First-principles data

According to LAK on r²SCAN geometries, GaN (P63mc) with F on 1.39% of the N sites (6.1×10²⁰ cm⁻³) (periodic array of neutral dopants, at the undoped r2SCAN lattice, site symmetry m, no spin-orbit coupling) (remark: not checked against measurements; another form is close in energy, and other methods may prefer it) has a calculated mean energy of the impurity band in the gap (above the valence band edge) of 1.38 eV, a calculated bottom of the impurity band in the gap (above the valence band edge) of 1.24 eV, a calculated top of the impurity band in the gap (above the valence band edge) of 1.42 eV, a filling of the impurity band in the gap of 100 %, a share on F of the impurity band in the gap of 8 % and a share on F's neighbors of the impurity band in the gap of 42 %.
At the LAK on r²SCAN geometries level, β-Ga2O3 (C2/m) with P on 4.17% of the Ga sites (1.6×10²¹ cm⁻³) (periodic array of neutral dopants, site beside 4 O, at the undoped r2SCAN lattice, site symmetry m, no spin-orbit coupling) (remark: not checked against measurements; another form is close in energy, and other methods may prefer it) shows a calculated mean energy of the impurity band in the gap (above the valence band edge) of 2.50 eV, a calculated bottom of the impurity band in the gap (above the valence band edge) of 2.20 eV, a calculated top of the impurity band in the gap (above the valence band edge) of 2.56 eV, a filling of the impurity band in the gap of 100 %, a share on P of the impurity band in the gap of 33 % and a share on P's neighbors of the impurity band in the gap of 45 %.
At the LAK on r²SCAN geometries level, MgZnO2 (Pmc21) with Hf on 12.5% of the Mg sites (2.6×10²¹ cm⁻³) (ordered alloy, periodic array of neutral dopants, at the undoped r2SCAN lattice, site symmetry m, no spin-orbit coupling) (remark: not checked against measurements; the host is distorted throughout the cell) shows a calculated mean energy of the impurity band in the gap (above the valence band edge) of 3.04 eV, a calculated bottom of the impurity band in the gap (above the valence band edge) of 2.33 eV, a calculated top of the impurity band in the gap (above the valence band edge) of 3.28 eV, a filling of the impurity band in the gap of 100 %, a share on Hf of the impurity band in the gap of 14 % and a share on Hf's neighbors of the impurity band in the gap of 17 %.
At the HSE06 on r²SCAN geometries level, P-doped GaN (P63mc, 2.78% of N sites substituted, 1.2×10²¹ cm⁻³) (periodically repeated neutral dopants, lattice constants fixed at the undoped r2SCAN values, no SOC) (remark: not checked against measurements; the valence band edge is ill-defined) shows a calculated mean energy of the impurity band in the gap (above the valence band edge) of 0.24 eV, a calculated bottom of the impurity band in the gap (above the valence band edge) of 0.12 eV, a calculated top of the impurity band in the gap (above the valence band edge) of 0.38 eV, a filling of the impurity band in the gap of 100 %, a share on P of the impurity band in the gap of 22 % and a share on P's neighbors of the impurity band in the gap of 15 %.
At the TASK on r²SCAN geometries level, SiC (polytype 4H, P63mc) with 7.6×10²⁰ cm⁻³ of Bi impurities at 1.56% occupancy of the C sublattice (periodic neutral impurity centers of 3m symmetry, hexagonal site with a first shell of 4 Si, pristine r2SCAN lattice vectors, non-SOC calculation) (remark: not checked against measurements; another form is close in energy, and other methods may prefer it; the valence band edge is ill-defined) shows a calculated mean energy of the impurity band in the gap (above the valence band edge) of 0.34 eV, a calculated bottom of the impurity band in the gap (above the valence band edge) of 0.04 eV, a calculated top of the impurity band in the gap (above the valence band edge) of 0.59 eV, a filling of the impurity band in the gap of 100 %, a share on Bi of the impurity band in the gap of 28 % and a share on Bi's neighbors of the impurity band in the gap of 13 %.
According to r²SCAN on r²SCAN+rVV10 geometries, 2H-MoTe2 (P63/mmc) with C on 2.08% of the Te sites (5.4×10²⁰ cm⁻³) (bulk layered crystal, periodic array of neutral dopants, at the undoped r2SCAN+rVV10 lattice, no spin-orbit coupling) (remark: not checked against measurements) has a calculated mean energy of the impurity band in the gap (above the valence band edge) of 0.78 eV, a calculated bottom of the impurity band in the gap (above the valence band edge) of 0.73 eV, a calculated top of the impurity band in the gap (above the valence band edge) of 0.84 eV, a filling of the impurity band in the gap of 0.0 %, a share on C of the impurity band in the gap of 8 % and a share on C's neighbors of the impurity band in the gap of 10 %.